Simulation summary

Crystal, Symmetry, Case, Method, Remark, Result
zinc-blende InP, F-43m, "S on P's site, charge +1", r2SCAN meta-GGA, -, "⟨q_Bader⟩ over 3 In atoms at 2.6 Å from the defect centre 0.88 e; Q_In (Bader, single atom at r = 2.7 Å from the defect centre) 0.88 e; ⟨q_Bader⟩ over 11 P atoms at 4.2 Å from the defect centre -0.82 e"
unsupported 6-cation-layer (100) slab cleaved from ferroelectric o-Hf0.5Zr0.5O2 (Pca21), -, "polar axis c, Hf and Zr in alternate planes, 1×2 cell, bare, doped with 2 Y for Hf and 1 O vacancy per 51 Å² cell, dopants in the second cation layer at the face with the lower vacuum level before doping", r2SCAN on r2SCAN+rVV10 geometries, not checked against measurements; the doped film is only metastable, solution energy relative to bixbyite Y2O3 and monoclinic HfO2 0.583 eV per Y; vacuum-level shift on doping at the face where the level was initially higher minus that at the face where it was initially lower 0.39 eV
TiN, Fm-3m, "free-standing 0.94 nm diameter [111] nanowire, 54 atoms per repeat, as Ti27N27, 300 K, current along the wire", PBEsol on rescaled r2SCAN geometries, not checked against measurements; functionals differ widely on its moments; the k-mesh may miscount a channel, Sharvin conductance at a Fermi-level offset of -0.2 eV 2.99 G₀; Sharvin conductance at a Fermi-level offset of -0.1 eV 3.37 G₀; Sharvin conductance at a Fermi-level offset of +0.1 eV 1.20 G₀; Sharvin conductance at a Fermi-level offset of +0.2 eV 2.52 G₀
hydroxylated alpha-Al2O3 (0001) surface with 15.3 bridging OH groups per square nanometre, -, "reaction O-H* + O-Co(C5H5)* → (O)2Co* + CpH (later ligand exchange; following O-H* + CoCp2 → O-Co(C5H5)* + CpH; the grafted Co is bonded to one O and two OH of the surface), in-plane supercell area 1.37 nm²", r2SCAN+rVV10, not checked against measurements; its electronic state is in doubt; the initial surface has a lower form; the reference surface isn't in its lowest form; the surface rearranged as it relaxed, "reaction energy to the separated products 2.42 eV; E_rxn to the isolated products, best site sampled 1.84 eV; reaction energy ΔE before by-product desorption, products adsorbed 0.67 eV"